Simulation summary

Ce6Fe2Ga (Immm) | r²SCAN | volume 26 A^3/atom
InGe3N3 (P2_1/c) | r²SCAN | volume 17 A^3/atom
CaIn2Te4 (P4/nbm) | r²SCAN | volume 35 A^3/atom
Ta3Al3Bi4 (Cm) | r2SCAN+rVV10 | volume 24 A^3/atom
Rb2SnO2S (Cmcm) | r2SCAN+rVV10 | volume 22 A^3/atom
Ba2CrS4 (Pnma) | HSE | volume 27 A^3/atom
W2O5I2 (C2/c) | r2SCAN+D4 | volume 20 A^3/atom
CuMgFeO3 (P4/nmm) | r2SCAN+U | volume 10 A^3/atom